Simulation summary

We ran DFT-r2SCAN on Sr2MnFeO6 in C2/m and found that its net magnetization is 0.00 μ_B/atom. When BaSiP2 in C2/c is calculated with r²SCAN+rVV10, the net magnetization is 0.00 μ_B/atom. We ran DFT-PBE on Al2Ba3Ge2 in Immm and found that its net magnetization is 0.00 μ_B/atom. When CaF6Rb2V in Fm-3m is calculated with r²SCAN+U (remark: the magnetic order is undecided), the net magnetization is 0.30 μ_B/atom. We ran PBE0 on BrCoI in I212121 and found that its net magnetization is 0.00 μ_B/atom. We ran DFT-r2SCAN on Fe2MnTa in Fm-3m and found that its net magnetization is 1.38 μ_B/atom. We ran DFT-r2SCAN on AuFe2Mn in P4mm and found that its net magnetization is 0.00 μ_B/atom. We ran r²SCAN+U on CrLi2O3 in R-3c and found that its net magnetization is 0.33 μ_B/atom. We ran DFT-PBE on Ga3Os in P42/mnm and found that its net magnetization is 0.00 μ_B/atom. We ran DFT-HSE06 on BaO3Th in Imma and found that its net magnetization is 0.00 μ_B/atom. When Au5K3Tl in Imma is calculated with DFT-PBE, the net magnetization is 0.00 μ_B/atom. We ran DFT-r2SCAN on AgGdP2Zn in P3m1 and found that its net magnetization is 0.00 μ_B/atom. We ran HSEsol on NO2Rb2Ta in Cmcm and found that its net magnetization is 0.00 μ_B/atom. We ran DFT-r2SCAN on N2NaU in C2/c and found that its net magnetization is 0.00 μ_B/atom. When CrO7V2 in P-1 is calculated with DFT-r2SCAN, the net magnetization is 0.00 μ_B/atom. We ran DFT-PBE on BiHf2KO6 in Pmc21 and found that its net magnetization is 0.00 μ_B/atom. When ClS2ScSn in Pnma is calculated with DFT-PBE, the net magnetization is 0.00 μ_B/atom. We ran DFT-r2SCAN on LaPbZn in P63/mmc and found that its net magnetization is 0.00 μ_B/atom. We ran DFT-r2SCAN on CuFe2KSe4 in P2/c and found that its net magnetization is 0.00 μ_B/atom. We ran DFT-HSE06 on HgK2Se4Sn in I-42m and found that its net magnetization is 0.00 μ_B/atom. When B3Co4W4 in Pm is calculated with DFT-PBE, the net magnetization is 0.00 μ_B/atom. When F5LuMo in P4/m is calculated with r²SCAN+U, the net magnetization is 0.00 μ_B/atom. When CrZrF6 in P-1 is calculated with r²SCAN+U, the net magnetization is 0.00 μ_B/atom. We ran DFT-PBE on ZnH4C4O4 in C2 and found that its net magnetization is 0.00 μ_B/atom. We ran DFT-r2SCAN on B2C2Mg in Pmma and found that its net magnetization is 0.00 μ_B/atom. When C3K2O7 in C2 is calculated with DFT-r2SCAN, the net magnetization is 0.00 μ_B/atom. We ran DFT-r2SCAN on AlAs2LiSr in I-4m2 and found that its net magnetization is 0.00 μ_B/atom. When AgInS2 in R-3m is calculated with DFT-PBE, the net magnetization is 0.00 μ_B/atom. We ran DFT-r2SCAN on F6KScTl2 in I4/m and found that its net magnetization is 0.00 μ_B/atom. We ran DFT-r2SCAN on Cu3O4 in Pnnm and found that its net magnetization is 0.14 μ_B/atom. We ran DFT-r2SCAN on B2F2O3Sr in P21/c and found that its net magnetization is 0.00 μ_B/atom. When FeMn2NaO6 in Cm is calculated with DFT-PBE, the net magnetization is 0.30 μ_B/atom.